formula  space group  theory  result
Ba6Bi2PN  P21/c  r²SCAN+rVV10  mean Bader basin volume (Ba) 31.6 Å³; mean Bader basin volume (Bi) 65.8 Å³; mean Bader basin volume (P) 39.6 Å³; mean Bader basin volume (N) 21.4 Å³
Ba3InRhO6  R-3c  r2SCAN  electrons per atom (filled shells, Rh 4d) 7.3; band centre from the valence band top (filled shells, Rh 4d) -2.16 eV; electrons per atom (filled shells, O 2p) 5.1; band centre from the valence band top (filled shells, O 2p) -2.90 eV
Rb2NaCeF8  I-4m2  r2SCAN  site moments (Ce) -0.04 μB; site moments (F) 0.13 μB
BaSr2Ag2  P4/mbm  r2SCAN  bulk modulus 23 GPa
Ag3Zn7Ga2  P2/m  r2SCAN  width of hyperbolic range 0.00 eV; mean interband ε2 from 800 to 2500 nm 74
NaSbSeS  R3m  r2SCAN  formation energy -0.73 eV/atom
Cr2TiTe4  C2/m  r²SCAN+rVV10  electrons per atom (filled shells, Te 5p) 4.5; band centre from the Fermi level (filled shells, Te 5p) -3.35 eV
EuCm(PO4)2  I-4m2  r2SCAN  effective density of valence states at 300 K 1.1e+21 per cm³; distance to the next valence band of its spin 0.00 eV; distance to the valence top of the other spin 0.50 eV
LiPd5Tl2  I4/mmm  r2SCAN  colour CIELAB (L*) 83; colour CIELAB (a*) 2; colour CIELAB (b*) 4; colour CIELAB (C*) 4
CsK2Na3Br6  C2/m  r²SCAN+rVV10 shifted to the HSE06 gap  onset of direct absorption at 1 per μm 5.41 eV; calculated onset above band gap 0.06 eV; onset of direct absorption at 10 per μm 6.20 eV; direct absorption at 589 nm 0.00 per μm; efficiency of an ideal solar cell 0.5 μm thick by direct absorption 0.0 %
Tl4Y3NpSe8  R-3m  r²SCAN+rVV10  hole mass (in the ab plane) 0.92 m_e; hole mass (along c) 7.1 m_e
MgPd6In  I4mm  r2SCAN  elastic constant (C11) 186 GPa; elastic constant (C12) 129 GPa; elastic constant (C13) 139 GPa; elastic constant (C33) 179 GPa; elastic constant (C44) 77.4 GPa; elastic constant (C66) 60.7 GPa